Simulation summary

Compound; Space group; System; Method; Remark; Result
GeSi3; P-4m2; interstitial C, an ordered alloy; DD-RSH-CAM; "a lower state may be missing; this method missed its lab check"; highest stable charge 1 e
amorphous In-Ga-Zn oxide (In:Ga:Zn = 1:1:4); -; O atom (neighbours Ga at 1.84 Å (which has 4 O), Zn at 1.99 Å (4 O), Zn at 2.02 Å (4 O)), defect-free, quenched sample 1, 1 eV broadening, energy scale calibrated to ZnO's measured peak; LAK with a full core hole on r2SCAN geometries; "such values missed their lab check; a learned potential made the glass"; "onset of the O K-edge absorption (where the cross-section reaches 0.25 Mb) 531.76 eV; centroid of the O K-edge absorption (over 528 to 548 eV) 538.73 eV; peak energy of the O K-edge absorption (1st of 4 peaks) 533.9 eV; peak energy of the O K-edge absorption (2nd of 4 peaks) 537.0 eV; peak energy of the O K-edge absorption (3rd of 4 peaks) 539.1 eV; peak energy of the O K-edge absorption (4th of 4 peaks) 542.5 eV"
wurtzite AlN; -; substitutional iridium impurity at the aluminum site (Ir_{Al}), defects of charge +2 at 1 × 10²⁰ cm⁻³, no scattering by free electrons or holes; r2SCAN + T-matrix and Boltzmann transport; "this method missed its lab check on dopants that give free carriers; the defect's scattering is probably a little low"; "lattice thermal conductivity at 300 K (perpendicular to c) 98.2 W/(m K); lattice thermal conductivity at 300 K (along c) 102 W/(m K)"
wurtzite AlN with Sc on 41.7% of the cation sites; -; (0001) film at -1% biaxial strain, one quasi-random Al28Sc20N48 cell, uniform polarization reversal through the layered hexagonal structure; DFT-LDA; not checked against measurements; "switching barrier 160.0 meV per formula unit; energy of the reversed state relative to the start, with the dopants left in place -2.6 meV per formula unit"
reaction Al(MeCp)Cl* → Al(MeCp)* + Cl* on Al/Sc-terminated Al3Sc(111); -; -; harmonic transition-state theory on r2SCAN+rVV10//rev-vdW-DF2; the same calculation in rev-vdW-DF2 missed its lab check on barriers; "log10 of the forward rate constant in s⁻¹ (200 °C) 12.1; log10 of the forward rate constant in s⁻¹ (300 °C) 12.2; log10 of the forward rate constant in s⁻¹ (400 °C) 12.3; log10 of the backward rate constant in s⁻¹ (300 °C, per site at unit coverages) 9.7"
Pca2₁ Hf0.5Zr0.5O2 with 6.25% Sc on cation sites, compensated by vacancies on 1.56% of O sites; -; in-plane cell vectors of the polar phase's (111) plane scaled by +1% biaxial strain, own orientation of lowest energy, one special quasi-random Hf15Zr15Sc2O63 cell; HSE06 on r2SCAN+rVV10 geometries; not checked against measurements; "highest filled level relative to the polar Pca21 film's (aligned at the anions) 0.00 eV; lowest empty level relative to the polar Pca21 film's (aligned at the anions) 0.00 eV"
amorphous InGaZnO4; -; "In atom (bonded to 4 O; to 5 O without the defect; 2.70 Å from the defect) at interstitial H (charge -1; as a hydroxyl; nearest metals Zn at 2.6 Å, Ga at 2.7 Å, In at 2.7 Å, Zn at 2.8 Å and Ga at 2.8 Å)"; LAK on r2SCAN geometries; "such values missed their lab check, which had only other elements; a learned potential made the glass; metals trap two of the electrons, and in HSE06 such forms are almost never as stable as charge +1"; quadrupole coupling C_Q of ¹¹⁵In -225 MHz
a-HfO2 (6.7 OH/nm²); -; "reaction [C4H9S]* + HfCp2Me2 → Me* + [C4H9S]Hf(C5H5)2Me (HfCp2Me2 = bis(cyclopentadienyl)dimethylhafnium) at a full inhibitor layer of butanethiol (bound by BuSH + OH* → C4H9S* + H2O; 3.3 per nm²), surface cell area 1.19 nm²"; r2SCAN+rVV10; "an unconfirmed saddle; one patch of a glass that a learned potential made"; "Bader charge of the reacting S atom at the transition state -0.64 e; Bader charge of the reacting C atom at the transition state -0.60 e"
α-cristobalite SiO2(101) with 4.9 F per nm²; -; recoil ejection of O from the surface, kick 50° from the outward normal at a random open azimuth to the O atom, which has 2 O-Si bonds to the surface and lies 1.42 Å below the highest atom, 1.63 nm² cell at 0 K, one trajectory after a recoil of 14.05 eV; r2SCAN molecular dynamics; -; "kinetic energy of the O along the normal (at 136.83 fs) 0.30 eV; kinetic energy of the O along the normal (at 163.83 fs) 0.30 eV"
hydroxylated (0001) slab of wurtzite ZnO (bridging OH: 5.6 nm⁻²); -; "surface Zn atom (bonded to 4 O; 1.2 Å below the adsorbate-free surface's top heavy atom; one of 2 alike) beside the adsorbed product of the step O-H* + ZnEt2 → O-ZnEt* + C2H6, adsorption density 0.92 nm⁻²"; PBEsol ΔSCF on r2SCAN+rVV10 geometries; "its lab check passed, but had no case like this; the slab has an unscreened polarization field; the slab's own field lowers the top's lines by roughly 0.2 eV against the substrate's; its calibration, in a metal, may not carry over; the product may have lower forms"; core-level Zn 2p3/2 binding energy (from the vacuum level of the adsorbate-free surface, calibrated to one measured line) 1024.33 eV
Ga2O3 (amorphous); -; "O atom (bonded to 3 Ga; 2.65 Å from the defect) at an O vacancy holding two H (charge +2; as one H on metal and a hydroxyl; the missing O was bonded to 4 Ga; nearest metals Ga at 1.8 Å, Ga at 2.1 Å, Ga at 2.2 Å, Ga at 2.4 Å and Ga at 3.3 Å)"; LAK on r2SCAN geometries; "such values missed their lab check; a learned potential made the glass"; quadrupole coupling C_Q of ¹⁷O 5.06 MHz
t-phase (P42/nmc) Hf0.5Zr0.5O2 with Y and Ti dopants on 6.25% and 3.12% of the cation sites and compensating vacancies on 1.56% of the O sublattice; -; fully relaxed Zr15Hf14Y2TiO63 supercell, one special quasi-random structure; r2SCAN+rVV10; -; "effective coordination number of Y 7.8; mean bond length of Y 2.315 Å; effective coordination number of Hf 6.9; mean bond length of Hf 2.148 Å; effective coordination number of Zr 6.6; mean bond length of Zr 2.149 Å"
bare Ru(0001) surface; -; "C atom (bonded to F and 2 C, and to Ru of the surface; C-F 1.41 Å, C-C 1.44 to 1.47 Å, C-surface Ru 2.14 Å) of intact adsorbed hexafluorobutadiene, adsorption density 0.99 nm⁻²"; PBEsol ΔSCF on r2SCAN+rVV10 geometries; not checked against measurements; core-level C 1s binding-energy shift (relative to C bonded to 2 C and F in gaseous C4F6, after adding the adsorbate-free surface's work function) -2.71 eV
gaseous MgCl(OSiMe3)⁻; -; doublet, anion of: chloro(trimethylsiloxo)magnesium; ωB97X-D3(BJ); -; zero-point energy 3.164 eV
SiH4 adsorbate on Si(111) with a complete Si–Cl termination layer; -; non-dissociative adsorption, θ = 0.87 nm⁻²; ωB97M-V//r2SCAN+rVV10; not checked against measurements; adsorption energy (negative if bound) -0.16 eV
gas-phase dissociative electron attachment e⁻ + Ge(OMe)2 → Ge(OMe) + OCH3⁻; -; -; PBE0-D3(BJ)//ωB97X-D3(BJ); not checked against measurements; thermochemical threshold energy at 0 K 2.39 eV
one Ar atom on free-standing pristine monolayer h-BN; -; -; transition-state theory on HSE06-D3(BJ) on r2SCAN+rVV10 geometries; "not checked against measurements; bonds of the sheet break open; rough, by a factor of ten or more; no tunnelling"; "log10 of the rate of crossing the barrier through the sheet in s⁻¹ (per opening, from the gas at 1 bar, 25 °C) -230.0; log10 of the rate of crossing the barrier through the sheet in s⁻¹ (per opening, from the gas at 1 bar, 400 °C) -98.6"
gaseous SiCl(OH)3⁺; -; doublet, cation of: chlorotrihydroxysilane; ωB97X-D3(BJ); -; "zero-point energy 1.207 eV; lowest harmonic wavenumber 149 cm-1; highest harmonic wavenumber 3892 cm-1"
thermal ALD of Ir on Ir(211) from Ir(acetylacetonate)(CO)2, followed by CH3OH; -; doses: 10 Pa for 2 s then 100 Pa for 10 s, with 5 s purges, acac: acetylacetonate; a mean-field microkinetic model on RPBE//rev-vdW-DF2 (worse than guessing on published processes); "this model missed its lab check; every site acts as a step edge in the model; the precursor already loosens a ligand as it lands; the model has no sink for the precursor's carbon, so any that stays limits growth; no growth of Ir, with solid C favoured; that may be false, as this functional puts deposition too far uphill"; "net Ir growth per cycle (100 °C) 0.00 atoms/nm²; net Ir growth per cycle (200 °C) 0.00 atoms/nm²; net Ir growth per cycle (300 °C) 0.00 atoms/nm²; net Ir growth per cycle (400 °C) 0.00 atoms/nm²"
[AsO2(HO2)(OH)]⁻(aq); -; "tetrahedral, singlet, ligand bound by 1 O, protonated at O; ligand, in any protonation state: peroxide"; ωB97M-V/SMD//B3LYP-D4 with 12 explicit outer waters; -; total intrinsic atomic orbital charge on the outer waters -0.17 e
a-TiO2 (4.1 OH/nm²); -; "tetrakis(dimethylamido)hafnium adsorbed on a full inhibitor layer of 3-hexyne (bound by hexyne + H* → C6H11*; 2.7 per nm²), less one molecule per cell,, surface cell area 1.46 nm²"; optB88-vdW//r2SCAN+rVV10; "not checked against measurements; it binds more strongly between the inhibitors; one patch of a glass that a learned potential made"; molecular adsorption energy (negative if bound) -1.13 eV
Al at the Σ5 (310)[001] symmetric tilt grain boundary in fcc Cu; -; substituting for Cu, 2.47 solute atoms per nm²; PBEsol + Landauer transport; "the same calculation in r2SCAN missed its lab check on pure metals' clean boundaries; the functionals differ widely on the added resistance; may not be converged"; "specific resistance added to the clean boundary's -0.005 fΩ m²; specific resistance 0.146 fΩ m²; mean electron reflection probability 14.3 %; Landauer conductance per area 0.9829 ×10¹⁵ S/m²"
the reaction W(N(CH3)2)2* → W(CH3NCH2)(N(CH3)2)* + H* on W(110); -; -; harmonic transition-state theory on rev-vdW-DF2; this method missed its lab check on barriers; "log10 of the forward rate constant in s⁻¹ (200 °C) 4.4; log10 of the forward rate constant in s⁻¹ (300 °C) 5.9; log10 of the forward rate constant in s⁻¹ (400 °C) 7.0; log10 of the backward rate constant in s⁻¹ (300 °C, per site at unit coverages) -1.3"
Sb5 cluster on Mo(110); -; no reaction with the surface; r2SCAN+rVV10; "this method missed its lab check; a much lower form may have been missed; a larger cell may hold a lower, longer shape"; energy of the heaped or upright form less the flat-lying form 5.45 eV